First-principles data

With r²SCAN, we obtain for a Ga atom (bonded to 4 O; 3.72 Å from the defect) at an O vacancy holding one H (charge +1; as H on metal; the missing O was bonded to 1 In, 1 Ga and 1 Zn; nearest metals Ga at 1.7 Å, Zn at 1.9 Å, In at 2.9 Å, Zn at 3.5 Å and Ga at 3.5 Å) in amorphous In-Ga-Zn oxide (In:Ga:Zn = 1:2:1) (remark: not checked against measurements; a learned potential made the glass; includes a lasting rearrangement of the glass; without the cell's charged background, about 0.2 eV higher per unit of positive charge; with the core hole its sign may differ) an initial-state ΔBE(Ga 1s) vs. the Ga mean in the defect-free film of -0.15 eV and a ΔE_B(Ga 1s, initial state) with respect to the same site in the defect-free cell of -0.04 eV.
Calculations on the gas-phase reaction AsCl2(NEtMe) → AsCl2 + NEtMe with ωB97M(2)//PBE0-D3(BJ) (remark: not checked against measurements) yield a bond dissociation energy at 298 K (as an enthalpy) of 260.6 kJ/mol.
Calculations on the etch step (*O)3SiF + HF(g) + H2O(g) → (*O)2SiF2 + *OH + H2O(g) (HF breaking the Si-O back bond, with H2O as the proton's relay) on α-cristobalite SiO2(101) with 4.9 Q3 silanols per nm² (1.63 nm² cell) with transition-state theory on r2SCAN+rVV10 (remark: this method missed its lab check on barriers; a lower path may exist; the products lie above the transition state) yield a log10 of the first-order rate constant in s⁻¹ for reaction of the adsorbed reactant at 25 °C of -8.9, a log10 of the first-order rate constant in s⁻¹ for reaction of the adsorbed reactant at 250 °C of -0.3 and a log10 of the first-order rate constant in s⁻¹ for reaction of the adsorbed reactant at 600 °C of 4.2.
Calculations on a Va_La center in A-type La2O3 (charge -2, spin 1/2, about Cs symmetry, nucleus: La with 7 O at 2.30 to 2.96 Å, 2.86 Å from the atom with the most spin, mean of 2 alike) with PBEsol on HSE06 geometries (remark: this charge is never the stable one; the state is in doubt) yield a spin-up minus spin-down electron count in the atom's Voronoi cell of -0.005 electrons.
With r2SCAN ΔSCF on r2SCAN+rVV10 geometries, we obtain for (111)-oriented bixbyite In2O3 with a bare surface (remark: its calibration, in a metal, may not carry over) a binding energy E_b of the 3d5/2 level of interior indium approximately 4 Å deep (with respect to the vacuum level, aligned to one measured peak) of 449.37 eV.
Calculations on a nearest-neighbor Cu_Zn–Va_Zn pair in wurtzite ZnO (charge -2, spin 1/2, about Cs symmetry, nucleus: Zn with 4 O at 1.95 to 1.98 Å, 3.23 Å from the atom with the most spin, mean of 2 alike) with HSE (remark: the isotropic part lacks core polarization) yield a smallest-magnitude principal value of the ⁶⁷Zn hyperfine tensor of -0.87 MHz, a principal component of A(⁶⁷Zn) with the second-largest absolute value of -1.09 MHz and a ⁶⁷Zn HFC tensor eigenvalue of greatest magnitude of -1.14 MHz.
Calculations on the gas-phase dissociation InMe2Cl → InMe2 + Cl with B2GP-PLYP-D3(BJ)//ωB97X-D3(BJ) (remark: not checked against measurements) yield a bond dissociation energy (BDE) at 0 K of 4.30 eV.
Calculations on the reaction Al(CH3)3(g) → Al(CH3)2* + CH3* (dissociative adsorption) at the two atoms of one dimer (bare Si and bare Si) on Si(001) 2x1 (rest of the surface covered with Cl) (2.36 nm² cell) with r2SCAN+rVV10 (remark: its k-points omit Γ, so the gap may be too wide) yield an E_HOMO (slab, vs. vacuum, before reaction) of -6.06 eV and an energy of the slab's lowest unoccupied state relative to the vacuum level before reaction of -4.90 eV.
With ωB97M(2)//PBE0-D3(BJ), we obtain for the gas-phase reaction Si(NMe2)2(OH)2 → Si(NMe2)(OH)2 + NMe2 (remark: not checked against measurements) a bond dissociation energy at 298 K (as an enthalpy) of 425.2 kJ/mol.
With PW6B95-D3(BJ)//ωB97X-D3(BJ), we obtain for the gas-phase abstraction Ru(PhEt)(chd) + H → Ru(cyclo[C(CH2CH2)CHCHCHCHCH])(chd) + H2 (PhEt: ethylbenzene, chd: 1,3-cyclohexadiene) (remark: the same calculation in ωB97M-V missed its lab check on activation energies) an activation enthalpy at 298 K relative to the separated reactants on the doublet surface of 30.5 kJ/mol.
With RPBE//r2SCAN+rVV10, we obtain for the reaction 1/2 Cl2(g) → Cl(surface) on rearranged form of bare C54-TiSi2(001), after adsorbing 3.8 Cl per nm² (1.57 nm² cell) (remark: not checked against measurements; a rebuilt layer, which a real surface needn't reach) an integral reaction energy at this coverage, averaged from zero coverage of -2.32 eV and a mean ΔE_rxn from 0.6 nm⁻² up to this coverage of -2.38 eV.
Calculations on gaseous In(OAc)2⁻ (singlet, anion of: bis(acetato)indium) with ωB97X-D3(BJ) yield a Hirshfeld charge q(In) of 0.16 e and a Hirshfeld charge on each acetato ligand of -0.58 e.